Simulation summary

| formula | space group | case | functional | remark | result |
|---|---|---|---|---|---|
| α-quartz silicon dioxide | No. 154 | pair made of substitutional Ge on the Si site and substitutional P on the Si site (Ge_Si–P_Si), charge 0, spin 1/2, about C1 symmetry | HSE | this charge is never the stable one | sum of Ge atomic spin populations 0.49 electrons; sum of O atomic spin populations 0.48 electrons; sum of P atomic spin populations 0.01 electrons; sum of Si atomic spin populations 0.01 electrons |
| argutite (germanium oxide) | - | pair made of the Ge vacancy and a H interstitial (V_Ge–H_i), charge -2, spin 1/2, about Cs symmetry | r2SCAN on HSE06 geometries | - | sum of Ge atomic spin populations -0.03 electrons; sum of H atomic spin populations 0.00 electrons; sum of O atomic spin populations 1.02 electrons |
| diamond cubic silicon | - | pair made of substitutional Ge and substitutional Zn (Ge_Si–Zn_Si), charge 0, spin 1, about Cs symmetry | PBEsol on HSE06 geometries | the ground state is unsure | sum of Ge atomic spin populations 0.18 electrons; sum of Si atomic spin populations 1.65 electrons; sum of Zn atomic spin populations 0.17 electrons |
| zinc-blende Si0.5Ge0.5 | - | pair made of the Si vacancy and a H interstitial (V_Si–H_i), an ordered alloy, charge -1, spin 1, about C3v symmetry | DD-PBE0 on HSE06 geometries | - | sum of Ge atomic spin populations 1.22 electrons; sum of H atomic spin populations 0.06 electrons; sum of Si atomic spin populations 0.71 electrons |